Calculated properties

Ba2CuAg (space group Pmc21) by DFT (r2SCAN) → product of resistivity and electron mean free path along the least favourable axis 35.7 ×10⁻¹⁶ Ω m²
Al₄PtSc₅ (space group P4/mmm, No. 123) by DFT (r2SCAN) → product of resistivity and electron mean free path along the least favourable axis 37.8 ×10⁻¹⁶ Ω m²
Ga₂Ir₂YLa (space group P-3m1, No. 164) by DFT (r2SCAN) → product of resistivity and electron mean free path along the least favourable axis 20.9 ×10⁻¹⁶ Ω m²
Ta₃ZrCa₄N₈ (space group R-3m, No. 166) by DFT (r2SCAN) → product of resistivity and electron mean free path along the least favourable axis 21.5 ×10⁻¹⁶ Ω m²
Pt₃Ni₂Ti₄ (space group C2/m, No. 12) by DFT (r2SCAN) → product of resistivity and electron mean free path along the least favourable axis 23.3 ×10⁻¹⁶ Ω m²
IrYLaGe₂ (space group C2/m, No. 12) by DFT (r2SCAN) → product of resistivity and electron mean free path along the least favourable axis 40.1 ×10⁻¹⁶ Ω m²
Ti2CuZn6 (space group Cmmm) by DFT (r2SCAN) → product of resistivity and electron mean free path along the least favourable axis 21.5 ×10⁻¹⁶ Ω m²
BaZn2GaP (space group I4mm) by DFT (r2SCAN) → product of resistivity and electron mean free path along the least favourable axis 57.1 ×10⁻¹⁶ Ω m²
Sr2AuZn4Al3 (space group P-4m2) by DFT (r2SCAN) → product of resistivity and electron mean free path along the least favourable axis 19.7 ×10⁻¹⁶ Ω m²
ZnAu₂LaSi (space group I-4m2, No. 119) by DFT (r2SCAN) → product of resistivity and electron mean free path along the least favourable axis 24.2 ×10⁻¹⁶ Ω m²
PdCu₂GeSe₄ (space group I-42m, No. 121) by DFT (r2SCAN) → product of resistivity and electron mean free path along the least favourable axis 27.2 ×10⁻¹⁶ Ω m²
Ga₂Ni₃ (space group R-3m, No. 166) by DFT (r2SCAN) → product of resistivity and electron mean free path along the least favourable axis 16.9 ×10⁻¹⁶ Ω m²
PdIrZr₂ (space group P2₁/m, No. 11) by DFT (r2SCAN) → product of resistivity and electron mean free path along the least favourable axis 17.8 ×10⁻¹⁶ Ω m²
AlFeU (space group Amm2, No. 38) by DFT (r2SCAN) → product of resistivity and electron mean free path along the least favourable axis 27.5 ×10⁻¹⁶ Ω m², current spin polarization -64 %
GaIr₂Y₃ (space group P4/mmm, No. 123) by DFT (r2SCAN) → product of resistivity and electron mean free path along the least favourable axis 19.8 ×10⁻¹⁶ Ω m²
AgRuZrSc (space group P4mm, No. 99) by DFT (r2SCAN) → product of resistivity and electron mean free path along the least favourable axis 11.0 ×10⁻¹⁶ Ω m²
Y2ScAg6 (space group C2/m) by DFT (r2SCAN) → product of resistivity and electron mean free path along the least favourable axis 24.1 ×10⁻¹⁶ Ω m²
Hf2Cd (space group I4/mmm) by DFT (r2SCAN) → product of resistivity and electron mean free path along the least favourable axis 22.5 ×10⁻¹⁶ Ω m²
ZrNiSi2 (space group Immm) by DFT (r2SCAN) → product of resistivity and electron mean free path along the least favourable axis 55.5 ×10⁻¹⁶ Ω m²
Ni₄Ge₃Si (space group Pm, No. 6) by DFT (r2SCAN) → product of resistivity and electron mean free path along the least favourable axis 15.7 ×10⁻¹⁶ Ω m²
NaZrS2 (space group R-3m) by DFT (r2SCAN) → product of resistivity and electron mean free path along the least favourable axis 159 ×10⁻¹⁶ Ω m²
AlAgSrGe₂ (space group I-4m2, No. 119) by DFT (r2SCAN) → product of resistivity and electron mean free path along the least favourable axis 23.3 ×10⁻¹⁶ Ω m²
HfZrTiNi2Pd2As4 (space group Pm) by DFT (r2SCAN) → product of resistivity and electron mean free path along the least favourable axis 197 ×10⁻¹⁶ Ω m²
Sc2Co2Si (space group C2/c) by DFT (r2SCAN) → product of resistivity and electron mean free path along the least favourable axis 53.6 ×10⁻¹⁶ Ω m²